{"formula": "Ta2V2CN3", "sg": "Fmm2, no. 42", "xc": "r2SCAN meta-GGA", "mixing enthalpy with respect to Pmm2 TaVN2 and Pmm2 TaVC2 [meV/atom]": 0.853}